krypton in Fm-3m, No. 225, at 6 GPa | rVV10 | effective mass of electrons: 0.34 m0 [observed: Kr (solid, Fm-3m) at ambient pressure: electron mass = 0.5 m_e (from Wannier series of methyl iodide impurity, impurity absorption spectra)]
Zn4O3S in I-42m, No. 121, +1.6% uniaxial strain along [110], other dimensions held | DFT-HSE06 | effective mass of electrons: 0.21 m0